Simulation summary

[HSE06 on r2SCAN+rVV10 geometries] bilayer of H-MoSTe (S-Mo-Te from the bottom) on H-MoSTe (Te-Mo-S from the bottom) in AbA CbC stacking, stacking written from the bottom layer up, anion sites capitalized (remark: not checked against measurements): theoretical bandgap energy = 0.69 eV
[HSE06 on r2SCAN+rVV10 geometries] polar Pca2₁ Hf0.25Zr0.75O2 containing Sr on 3.12% of cation sites together with compensating O-site vacancies on 1.56% of O sites, no applied stress, one quasirandom Zr24Hf7SrO63 supercell, lowest-energy route found for polarity inversion of 32 f.u., path unconstrained: theoretical bandgap energy (at the transition state) = 5.43 eV
[HSE06 on r2SCAN+rVV10 geometries] layered hexagonal (held flat) AlN with Be on 25% of the cation sites and Ge on 25% of the cation sites, stress-free, one quasi-random Al24Be12Ge12N48 cell (remark: this method missed its lab check): theoretical bandgap energy (counting any defect levels) = 2.31 eV
[HSE06 on r2SCAN+rVV10 geometries] Dy-substituted wurtzite AlN (25% cation-site substitution), fully relaxed, one Al36Dy12N48 SQS, uniform switching through the layered hexagonal (P6_3/mmc) structure (remark: 4f levels left out): theoretical bandgap energy (at the transition state) = 2.59 eV
[HSE06] Tb-doped monoclinic Hf0.5Zr0.5O2 (P21/c) with Tb on 6.25% of cation sites and charge-compensating vacancies on 1.56% of O sites, 0 GPa, Hf15Zr15Tb2O63 quasirandom supercell, single configuration (remark: not checked against measurements; 4f levels left out): theoretical bandgap energy (counting any defect levels) = 5.37 eV
[HSE06 on r2SCAN+rVV10 geometries] polar orthorhombic (Pca21) HfO2 with Al on 3.12% of the cation sites, Y on 3.12% of the cation sites and compensating vacancies on 1.56% of the O sites, stress-free, one quasi-random Hf30AlYO63 cell, lowest unconstrained path found for polarization reversal in 32 formula units: theoretical bandgap energy (at the transition state) = 5.86 eV
[r²SCAN] w-ZnO with 4.17% Y and 2.08% compensating vacancies on the cation sublattice, 0 GPa, Zn45Y2O48 quasirandom supercell, single configuration (remark: the same calculation in HSE06 missed its lab check): theoretical bandgap energy (counting any defect levels) = 1.36 eV
[HSE06] Ge+Ce co-substituted ZrO2 with the tetragonal P42/nmc structure (cation-site fractions: 3.12% Ge, 3.12% Ce), 0 GPa, Zr30GeCeO64 quasirandom supercell, single configuration (remark: not checked against measurements): theoretical bandgap energy (counting any defect levels) = 4.32 eV
[LDA] ZnS, layered hexagonal, buckling suppressed by constraint, Cd dopant on 33.3% of cation sites, 0 GPa, Zn32Cd16S48 quasirandom supercell, single configuration (remark: the same calculation in HSE06 missed its lab check): theoretical bandgap energy (counting any defect levels) = 1.24 eV
[HSE06 on r2SCAN+rVV10 geometries] wurtzite AlN with Zn on 16.7% of the cation sites and Hf on 16.7% of the cation sites, (0001) film at +3% biaxial strain, one quasi-random Al32Zn8Hf8N48 cell, lowest unconstrained path found for polarization reversal in 48 formula units: theoretical bandgap energy (at the transition state) = 2.86 eV
[HSE06 on r2SCAN+rVV10 geometries] (Ca, Si) co-doped layered hexagonal AlN with 16.7% Ca and 16.7% Si on the cation sites, layers held flat, Al32Ca8Si8N48 SQS supercell, one configuration, coherent with wurtzite (0001) at -1% biaxial strain (remark: this method missed its lab check): theoretical bandgap energy (counting any defect levels) = 3.07 eV
[HSE06 on r2SCAN+rVV10 geometries] anatase TiO2 with 1 In for Ti and 1 Cl for O in 16 formula units, lowest arrangement found, stress-free, space group Pm (remark: not checked against measurements): theoretical bandgap energy = 3.68 eV
[HSE06 on r2SCAN+rVV10 geometries] HfO2 in the polar orthorhombic (Pca2₁) phase with anion-site N (3.12%) and compensating vacancies on 1.56% of the O sites, (001) epilayer, biaxial strain ε_∥ = 0%, cell contents Hf32O61N2 (remark: not checked against measurements): theoretical bandgap energy (counting any defect levels) = 4.80 eV
[HSE06] P42/nmc tetragonal Hf0.5Zr0.5O2:(La,Cl), La on 6.25% of cation sites, Cl on 3.12% of anion sites, 0 GPa, Hf15Zr15La2O62Cl2 quasirandom supercell, single configuration (remark: not checked against measurements; the tetragonal cell is distorted, and is tetragonal only on average): theoretical bandgap energy (counting any defect levels) = 5.45 eV
[rev-vdW-DF2 with spin-orbit coupling] a bilayer of α-In2Se3-type In2S3 (fourfold side up) on α-In2Se3-type In2S3 (fourfold side down) in AbBcA BaCcB stacking, under a vertical pressure of 1 GPa, sites lettered from the bottom, anions in capitals (remark: not checked against measurements; a layer's own planes slip at some shifts, so it may keep its form only by symmetry): theoretical bandgap energy = 0.79 eV
[r²SCAN] La+P co-substituted Hf0.5Zr0.5O2 with the tetragonal P42/nmc structure (cation-site fractions: 3.12% La, 3.12% P), 0 GPa, Hf15Zr15LaPO64 quasirandom supercell, single configuration (remark: not checked against measurements; the tetragonal cell has distorted in this method): theoretical bandgap energy (counting any defect levels) = 4.68 eV
[HSE06 on r2SCAN+rVV10 geometries] Cr-doped monoclinic HfO2 (P21/c) with Cr on 12.5% of cation sites and charge-compensating vacancies on 3.12% of O sites, 0 GPa, Hf28Cr4O62 quasirandom supercell, single configuration (remark: not checked against measurements): theoretical bandgap energy (counting any defect levels) = 3.49 eV
[DD-PBE0 on r2SCAN+rVV10 geometries] a (111) superlattice of perovskite CaTiO3 and CaZrO3, 2 and 2 cation planes in turn, stress-free, space group Pc (remark: not checked against measurements): theoretical bandgap energy = 4.57 eV
[HSE06 on r2SCAN+rVV10 geometries] Ca-doped tetragonal (P42/nmc) Hf0.25Zr0.75O2 with Ca on 3.12% of cation sites and compensating vacancies on 1.56% of O sites, 0 GPa, Zr24Hf7CaO63 quasirandom supercell, single configuration (remark: not checked against measurements): theoretical bandgap energy (counting any defect levels) = 5.55 eV
[HSE06 on r2SCAN+rVV10 geometries] polar orthorhombic (Pca21) HfO2 with uncompensated vacancies on 3.12% of the O sites, (001) film at +2% biaxial strain, Hf32O62 cell, uniform polarization reversal with the polar and spacer layers swapping roles: theoretical bandgap energy (at the transition state) = 2.15 eV
[LDA] B1-phase AlN with Li occupying 4.17% and Si occupying 8.33% of cation sites, 0 GPa, Al42Si4Li2N48 quasirandom supercell, single configuration (remark: the same calculation in HSE06 missed its lab check): theoretical bandgap energy (counting any defect levels) = 3.67 eV
[HSE06 on r2SCAN+rVV10 geometries] antipolar orthorhombic (Pbca) ZrO2 with Al on 12.5% of the cation sites and compensating vacancies on 3.12% of the O sites, clamped to the polar phase's (001) plane at -2% biaxial strain, in its own lowest orientation, one quasi-random Zr28Al4O62 cell (remark: not checked against measurements): theoretical bandgap energy (counting any defect levels) = 5.06 eV
[HSE06 on r2SCAN+rVV10 geometries] zinc and tungsten co-doped Hf0.5Zr0.5O2, monoclinic P21/c polymorph, 3.12% and 3.12% of cation sites respectively, 0 GPa, Hf15Zr15ZnWO64 quasirandom supercell, single configuration (remark: not checked against measurements): theoretical bandgap energy (counting any defect levels) = 3.74 eV
[HSE06 on r2SCAN+rVV10 geometries] Al/Nb co-substituted Pca2₁ HfO2 (Al on 6.25% of cation sites, Nb on 6.25% of cation sites), (001)-oriented film at 0% epitaxial strain, biaxial, one Hf28Al2Nb2O64 special quasirandom structure, uniform switching through the Pbcm phase, oxygen ions passing through the cation planes: theoretical bandgap energy (at the transition state) = 4.74 eV